Compound	Case	Method	Remark	Closest bonding distance of adsorbate W to surface O [Å]	d_min(H···Cl) for O-H···Cl hydrogen bonds donated by the surface [Å]	Largest-magnitude change in W-Cl bond length on adsorption (signed) [Å]	Largest-magnitude change in W-O bond length on adsorption (signed) [Å]
WOCl₄ on OH/H-terminated Si(100)-(2×1), one of each per dimer, with the OH groups all on one side of the dimer row	molecular adsorbate, areal density 0.85 nm⁻²	r2SCAN+rVV10	the gap nearly closes, so it's sensitive to the cell and method	2.30	2.33	0.072	0.007